DFT results

AgSbSn2 [No. 123] / PBEsol (remark: doubtful: differences from other cells or methods may come from unequal k-meshes, smearings or other settings) / lowest optical-branch frequency at the BZ center (negative for an imaginary mode): 14.41 cm⁻¹
Ag2ZnI4 [I-4] / GFN1-xTB (tight binding) / conduction-band effective mass: 0.42 m₀
PbTi3 [No. 194] / optB88-vdW / lowest optical-branch frequency at the BZ center (negative for an imaginary mode): 57.25 cm⁻¹
ZrIrZnIn [F-43m] / SCAN / D(E) averaged from about 0.2 eV below to about 0.2 eV above EF: 0.142 states/eV per atom